First-principles data

PtNiCo₈Ir₂ [C2, monoclinic] was studied in BEEF-vdW (remark: doubtful: it includes the strain energy of another functional's geometry), where its alloy formation enthalpy from the C2 parent compounds IrCo₄Ni and IrCo₄Pt equals 1.782 meV per atom.